Simulation summary

According to LDA+SOC, PtS4Ti [P-3m1] (remark: doubtful: it includes the strain energy of another functional's geometry) has a ΔEf of -1.0 eV atom⁻¹. According to PET-OMat-S (machine-learned potential), AgInNCl [R3m] (remark: doubtful: it includes the strain energy of another functional's geometry) has a ΔEf of 0.0 eV atom⁻¹. According to PBEsol+D3(BJ), As4I4SSe3 [Pm] (remark: doubtful: it includes the strain energy of another functional's geometry) has a ΔEf of -0.4 eV atom⁻¹. At the PBE level, Hf2N5NbTi2 [Cm] (remark: doubtful: it includes the strain energy of another functional's geometry) shows a ΔEf of -1.6 eV atom⁻¹. At the r²SCAN+SOC level, Hf2Si2PCl [P4mm] (remark: doubtful: it includes the strain energy of another functional's geometry) shows a ΔEf of -0.9 eV atom⁻¹. At the r2SCAN level, AlLa2O6Ru [P4/mmm] (remark: doubtful: it includes the strain energy of another functional's geometry) shows a ΔEf of -3.0 eV atom⁻¹. At the PBEsol level, HfN3VZr [P-3m1] (remark: doubtful: it includes the strain energy of another functional's geometry) shows a ΔEf of -1.7 eV atom⁻¹. According to rev-vdW-DF2, S3SeTaW [P3m1] has a ΔEf of -1.0 eV atom⁻¹. At the LDA level, Mn2Al2PbGe [P4mm] shows a ΔEf of 0.0 eV atom⁻¹. According to PBEsol, AlAuC2Mn6 [P4/mmm] has a ΔEf of -0.1 eV atom⁻¹. According to MACE-MPA-0 (machine-learned potential), Ir2MoTa [P4/mmm] has a ΔEf of -0.4 eV atom⁻¹. According to r2SCAN, Cl8Hf3Na2 [R3m] has a ΔEf of -1.7 eV atom⁻¹. According to PBE, AuMnSi [F-43m] has a ΔEf of 0.0 eV atom⁻¹. According to LAK, B4GaP5 [Cm] (remark: doubtful: it includes the strain energy of another functional's geometry) has a ΔEf of -0.4 eV atom⁻¹. According to PET-OMAD-S (machine-learned potential), As3Ba5H [P63/mcm] has a ΔEf of -1.0 eV atom⁻¹. According to revTPSS, Pt2Bi3P [P21] (remark: doubtful: it includes the strain energy of another functional's geometry) has a ΔEf of -0.2 eV atom⁻¹. At the WC level, HfO6PbSrZr [R3m] (remark: doubtful: it includes the strain energy of another functional's geometry) shows a ΔEf of -3.0 eV atom⁻¹. According to PBE+U, F10Fe3K [Pma2] has a ΔEf of -2.7 eV atom⁻¹. According to revPBE, O9Pb3SnTi2 [Cmmm] has a ΔEf of -1.9 eV atom⁻¹. According to rev-vdW-DF2, AlBSb2 [Pmma] has a ΔEf of 0.7 eV atom⁻¹. According to PBEsol, AlSnSr [P-6m2] has a ΔEf of -0.4 eV atom⁻¹. At the LAK level, HfNb3Si4 [Pm] (remark: doubtful: it includes the strain energy of another functional's geometry) shows a ΔEf of -0.6 eV atom⁻¹. At the PBE level, CoGePt3Si3 [Pm] shows a ΔEf of -0.6 eV atom⁻¹. At the PBEsol level, BeKSb [P63/mmc] shows a ΔEf of -0.2 eV atom⁻¹.